DFT results

monoclinic Ti2RuO5 (P21/c)
functional: r²SCAN+U
net magnetic moment μ: 0.0 μ_B/atom

rhombohedral Cu3As2 (R-3m)
functional: r²SCAN+rVV10
net magnetic moment μ: 0.0 μ_B/atom